First-principles data

## monoclinic Sr$_{6}$As$_{2}$PSe (P2$_{1}$/c, monoclinic)
r2SCAN+rVV10 results
avg. Bader charge (Sr): 1.36 e
avg. Bader charge (As): -2.17 e
avg. Bader charge (P): -2.16 e
avg. Bader charge (Se): -1.66 e

## orthorhombic LaCrZr$_{2}$N$_{4}$ (Cmcm, orthorhombic)
r2SCAN meta-GGA results
avg. Bader charge (La): 1.72 e
avg. Bader charge (Cr): 1.24 e
avg. Bader charge (Zr): 2.08 e
avg. Bader charge (N): -1.78 e